Computed values

## MgAl2SiO6 (P-3m1)
PBE+D3(BJ) results
volume: 10.2 Å3/atom

## Cd₃Sn₅O₈ (P4mm, tetragonal)
PBEsol+D3 results
remark: doubtful: it includes the strain energy of another functional's geometry
E_form: -1.16 eV atom⁻¹